Q: What does rev-vdW-DF2 give for subsurface N interstitial at the Si-terminated ZrSi2(021) surface (axes c < a < b, the most weakly bound atom of an adsorbed layer of 9.8 N atoms/nm² (6 per cell), with the others left on the surface, most stable site 2.58 to 5.16 Å deep) (remark: the layer reconstructs the surface, and other reconstructions may be lower)?
A: The maximum displacement of a substrate atom due to all N atoms in the supercell is 1.24 Å and the substrate deformation energy per supercell caused by all its N atoms is 4.95 eV.

Task: estimate the rev-vdW-DF2 result for the transition state for diffusion of N into the Al/Ni-terminated NiAl(110) surface (the most weakly bound atom of an adsorbed layer of 5.7 N atoms/nm² (4 per cell), with the others left on the surface, between its most stable site on the surface and that up to 2.15 Å deep).
Answer: maximum displacement of a substrate atom due to all N atoms in the supercell 1.10 Å and substrate deformation energy per supercell caused by all its N atoms 2.83 eV

Q: What does rev-vdW-DF2 give for subsurface interstitial F under the Rh(111) surface (the most weakly bound atom of an adsorbed layer of 5.3 F atoms/nm² (3 per cell), with the others left on the surface, most stable site 2.15 to 4.3 Å deep) (remark: a host atom moved far off its site; metastable, as a structure with a displaced host atom lies lower)?
A: The maximum displacement of a substrate atom due to all F atoms in the supercell is 1.50 Å and the substrate deformation energy per supercell caused by all its F atoms is 3.65 eV.